Calculated properties

compound & system & theory & remark & result \\
\hline
amorphous In-Ga mixed oxide with a molar In-to-Ga ratio of 1:5 & O atom (neighbours Ga at 1.88 Å (which has 4 O), Ga at 1.93 Å (5 O), Ga at 1.95 Å (5 O); 2.73 Å from the defect) at an O vacancy holding two H (charge 0; as two H on metals; the missing O was bonded to 1 In and 2 Ga; nearest metals Ga at 1.6 Å, Ga at 2.1 Å, In at 2.4 Å, Ga at 3.2 Å and Ga at 3.6 Å) & r2SCAN meta-GGA & such values missed their lab check; a learned potential made the glass & ¹⁷O quadrupolar coupling constant C_Q 4.51 MHz; quadrupole asymmetry parameter η 0.12 \\
amorphous phase of In-Ga-Zn-O with 2:1:3 cation stoichiometry & O atom (neighbours Zn at 1.98 Å (which has 4 O), Zn at 1.98 Å (4 O), Zn at 2.09 Å (4 O), In at 2.10 Å (5 O); 2.54 Å from the defect) at an O vacancy (charge +2; the missing O was bonded to 1 In, 1 Ga and 2 Zn; nearest metals Zn at 2.1 Å, Zn at 2.3 Å, In at 2.4 Å, Ga at 2.4 Å and Zn at 3.3 Å) & HSE06 on r2SCAN geometries & such values missed their lab check; a learned potential made the glass & ¹⁷O quadrupolar coupling constant C_Q 4.22 MHz; quadrupole asymmetry parameter η 0.48 \\
amorphous In-Ga-Zn oxide (In:Ga:Zn = 3:2:1) & O atom (bonded to 3 In and 1 Ga; 3.61 Å from the defect) at interstitial H (charge +1; as a hydroxyl; nearest metals Ga at 2.4 Å, In at 2.6 Å, Ga at 2.7 Å, Ga at 3.1 Å and Ga at 3.2 Å) & r2SCAN meta-GGA & such values missed their lab check; a learned potential made the glass; includes a lasting rearrangement of the glass & ¹⁷O quadrupolar coupling constant C_Q -2.25 MHz; quadrupole asymmetry parameter η 0.14 \\
amorphous In-Ga mixed oxide with a molar In-to-Ga ratio of 1:2 & O atom (bonded to 1 In and 2 Ga; 2.43 Å from the defect) at interstitial H (charge +1; as a hydroxyl; nearest metals Ga at 2.3 Å, Ga at 2.4 Å, In at 2.5 Å, Ga at 3.0 Å and In at 3.0 Å) & LAK on r2SCAN geometries & such values missed their lab check; a learned potential made the glass; the sign means little, as η is near 1 & ¹⁷O quadrupolar coupling constant C_Q -3.00 MHz \\
amorphous Ga-Zn mixed oxide with a molar Ga-to-Zn ratio of 1:1 & O atom (bonded to 1 Ga and 3 Zn; to 1 Ga and 2 Zn without the defect; 2.76 Å from the defect) at an O vacancy with one H 3.9 Å away (charge -1; as H on metal; the missing O was bonded to 3 Ga; the metals nearest to the vacant site are Ga at 1.3 Å, Ga at 1.5 Å, Zn at 1.8 Å, Zn at 3.2 Å and Zn at 3.3 Å) & LAK on r2SCAN geometries & such values missed their lab check; a learned potential made the glass; metals trap two of the electrons & ¹⁷O quadrupolar coupling constant C_Q 4.00 MHz \\
amorphous phase of In-Ga-Zn-O with 1:4:1 cation stoichiometry & O atom (bonded to 2 Ga and 1 Zn; 3.75 Å from the defect) at interstitial H (charge -1; as a hydroxyl; nearest metals Ga at 2.4 Å, Zn at 2.4 Å, Ga at 2.5 Å, Ga at 2.5 Å and In at 2.8 Å) & r2SCAN meta-GGA & such values missed their lab check; a learned potential made the glass; metals trap two of the electrons, and in HSE06 such forms are almost never as stable as charge +1 & ¹⁷O quadrupolar coupling constant C_Q 5.10 MHz; quadrupole asymmetry parameter η 0.88 \\
amorphous In-Ga-Zn oxide (In:Ga:Zn = 1:3:6) & O atom (neighbours Ga at 1.78 Å (which has 4 O), Zn at 1.96 Å (3 O), In at 2.12 Å (5 O); 2.52 Å from the defect) at an O vacancy with one H 2.4 Å away (charge -1; as H on metal; the missing O was bonded to 2 In, 1 Ga and 1 Zn; the metals nearest to the vacant site are In at 1.7 Å, Ga at 1.9 Å, Zn at 2.3 Å, In at 2.6 Å and Zn at 3.4 Å) & LAK on r2SCAN geometries & such values missed their lab check; a learned potential made the glass; it may ionize in a larger cell; metals trap two of the electrons, and in HSE06 such forms are almost never as stable as charge +1 & ¹⁷O quadrupolar coupling constant C_Q 4.61 MHz; quadrupole asymmetry parameter η 0.67 \\
amorphous phase of In-Ga-Zn-O with 1:1:2 cation stoichiometry & O atom (bonded to 1 In, 1 Ga and 2 Zn; 3.08 Å from the defect) at an O vacancy holding two H (charge 0; as two H on metals; the missing O was bonded to 2 In and 2 Zn; nearest metals Zn at 1.8 Å, In at 2.2 Å, In at 2.4 Å, Zn at 2.6 Å and Ga at 3.3 Å) & HSE06 on r2SCAN geometries & such values missed their lab check; a learned potential made the glass & ¹⁷O quadrupolar coupling constant C_Q -1.77 MHz \\
amorphous phase of In-Ga-Zn-O with 2:3:1 cation stoichiometry & O atom (bonded to 3 Ga at 1.85 to 1.94 Å), undefected host, quenched structure no. 5 & LAK on r2SCAN geometries & such values missed their lab check; a learned potential made the glass & ¹⁷O quadrupolar coupling constant C_Q 6.23 MHz \\
amorphous In-Ga-Zn oxide (In:Ga:Zn = 1:2:1) & O atom (bonded to 2 Ga and 1 Zn; 2.84 Å from the defect) at an O vacancy (charge 0; the missing O was bonded to 1 In, 1 Ga and 1 Zn; nearest metals Ga at 1.7 Å, In at 1.8 Å, Zn at 1.9 Å, Ga at 3.7 Å and In at 4.0 Å) & LAK on r2SCAN geometries & such values missed their lab check; a learned potential made the glass & ¹⁷O quadrupolar coupling constant C_Q -5.86 MHz \\
amorphous Ga-Zn oxide (Ga:Zn = 1:5) & O atom (bonded to 1 Ga and 3 Zn; 2.88 Å from the defect) at interstitial H (charge -1; as H on metal; nearest metals Zn at 1.8 Å, Zn at 1.8 Å, Zn at 2.6 Å, Zn at 2.8 Å and Zn at 2.8 Å) & LAK on r2SCAN geometries & such values missed their lab check; a learned potential made the glass; usually not the lowest form at this charge & ¹⁷O quadrupolar coupling constant C_Q 1.11 MHz \\
amorphous In-Ga mixed oxide with a molar In-to-Ga ratio of 1:1 & O atom (bonded to 1 In and 2 Ga; 3.35 Å from the defect) at an O vacancy (charge +2; the missing O was bonded to 1 In and 2 Ga; nearest metals Ga at 1.7 Å, Ga at 1.8 Å, In at 2.1 Å, Ga at 2.9 Å and Ga at 3.2 Å) & HSE06 on r2SCAN geometries & such values missed their lab check; a learned potential made the glass; includes a lasting rearrangement of the glass & ¹⁷O quadrupolar coupling constant C_Q 5.96 MHz \\
amorphous In-Zn mixed oxide with a molar In-to-Zn ratio of 1:3 & O atom (bonded to 1 In and 3 Zn; 3.37 Å from the defect) at interstitial H (charge -1; as a hydroxyl; nearest metals Zn at 2.4 Å, Zn at 2.4 Å, Zn at 2.7 Å, Zn at 2.8 Å and Zn at 2.9 Å) & HSE06 on r2SCAN geometries & such values missed their lab check; a learned potential made the glass; it may ionize in a larger cell; metals trap two of the electrons, and in HSE06 such forms are almost never as stable as charge +1; includes a lasting rearrangement of the glass & ¹⁷O quadrupolar coupling constant C_Q -3.23 MHz \\
amorphous Ga-Zn mixed oxide with a molar Ga-to-Zn ratio of 5:1 & O atom (bonded to 3 Ga; 3.21 Å from the defect) at an O vacancy with one H 2.2 Å away (charge -1; as H on metal; the missing O was bonded to 2 Ga and 1 Zn; the metals nearest to the vacant site are Ga at 1.4 Å, Ga at 1.6 Å, Zn at 2.4 Å, Ga at 2.7 Å and Zn at 3.1 Å) & HSE06 on r2SCAN geometries & such values missed their lab check; a learned potential made the glass; metals trap two of the electrons & ¹⁷O quadrupolar coupling constant C_Q 5.27 MHz \\
amorphous In-Zn mixed oxide with a molar In-to-Zn ratio of 1:2 & O atom (bonded to 4 Zn; 3.42 Å from the defect) at interstitial H (charge +1; as a hydroxyl; nearest metals Zn at 2.3 Å, Zn at 2.4 Å, Zn at 2.5 Å, In at 2.6 Å and Zn at 2.7 Å) & HSE06 on r2SCAN geometries & such values missed their lab check; a learned potential made the glass; includes a lasting rearrangement of the glass & ¹⁷O quadrupolar coupling constant C_Q 2.24 MHz \\
a-InGaZnO4 (cooling rate 3 K/ps) & O atom (bonded to 1 In, 1 Ga and 2 Zn; 3.80 Å from the defect) at an O vacancy (charge +2; the missing O was bonded to 3 Ga; nearest metals Ga at 1.6 Å, Ga at 2.1 Å, Ga at 2.7 Å, Ga at 2.7 Å and In at 3.2 Å) & HSE06 on r2SCAN geometries & such values missed their lab check; a learned potential made the glass; includes a lasting rearrangement of the glass & ¹⁷O quadrupolar coupling constant C_Q -3.15 MHz \\